DFT results

| crystal | theory | remark | electron barrier [eV] | hole barrier [eV] |
|---|---|---|---|---|
| IrO₂(110) [P4₂/mnm]/Ba₂SnO₄(001) [I4/mmm] Schottky contact | r2SCAN+rVV10 with HSE06 band edges | this method failed a lab check: a barrier's change between two metals on one substrate | 1.93 | 2.49 |